Calculated properties

Within r²SCAN+rVV10 shifted to the HSE06 gap, Rb₄BiNp₃Te₈ (space group R3̄m) is found to have a RI at 589 nm (polarization ⊥ c) of 3.25 and a c-axis refractive index at 589 nm of 2.66.
Ba₂Ag₈S₇ (space group Pmn2₁) was studied in r²SCAN shifted to the HSE06 gap, where its RI at 589 nm (along a) equals 2.85, its refractive index n_b at 589 nm equals 3.07 and its c-axis refractive index at 589 nm equals 3.07.
InNbF₆ (space group R3̄m) was studied in r²SCAN shifted to the HSE06 gap, where its RI at 589 nm (polarization ⊥ c) equals 1.71 and its c-axis refractive index at 589 nm equals 1.74.
Na₃Cu₃As₂ (space group R3̄m) was studied in r²SCAN shifted to the HSE06 gap, where its RI at 589 nm (polarization ⊥ c) equals 4.91 and its c-axis refractive index at 589 nm equals 3.52.